Task: estimate the r2SCAN+rVV10 result for TiZr2Te6 (C2/m, No. 12).
Answer: electronic DOS in a window of about ±0.2 eV centered on the Fermi energy 0.288 states/eV per atom

Q: What does DFT-LDA give for the ScAsTe(010) surface (Pnma, No. 62) (3.9 Å film) (remark: doubtful: it includes the strain energy of another functional's geometry)?
A: The surface energy per unit area is 0.89 J/m^2.

Q: What does DFT (PBEsol) give for Zn5CdS5Se (P2)?
A: The hole effective mass (harmonic mean over directions) is 0.326 mₑ, the G_VRH is 29.84 GPa, the Young's modulus E in the Hill approximation is 78.77 GPa, the highest Gamma-point phonon wavenumber of the calculated cell is 322.3 cm⁻¹, the mixing energy relative to Zn6S5Se and Cd6S5Se in the C222 structure is 8.512 meV atom⁻¹ and the isotropic Poisson ratio (VRH) is 0.320.

Q: What does MACE-MPA-0 (machine-learned potential) give for Pb substituting for In (site 3 of 3) in ScIn3Al4N8 (P3m1) (1 in 9)?
A: The substitution energy E_sub is 1.77 eV.

Q: What does HSE06 hybrid DFT give for a neutral Y-on-Ir antisite in Ir4YMg (F-43m, No. 216) (24-atom cell)?
A: The electronic DOS in a window of about ±0.4 eV centered on the Fermi energy is 0.515 states/eV per atom.

Q: What does DFT-LDA give for W substituting for Mo (next to 6 Al and 8 Mo) in Al3Mo4 (I4/mmm, No. 139) (1 in 20) (remark: doubtful: it includes the strain energy of another functional's geometry)?
A: The substitution energy E_sub is 0.24 eV.

Q: What does HSE06 hybrid DFT give for GaCr4 (I4/m, No. 87) (remark: doubtful: it includes the strain energy of another functional's geometry)?
A: The E_form is 0.81 eV/atom.

Task: estimate the AM05 result for a neutral In vacancy defect in InLuBa2Se5 (P21, No. 4) (36-atom cell).
Answer: cell spin magnetic moment 1 μB and maximum spin magnetic moment on a single atom 0.444 μB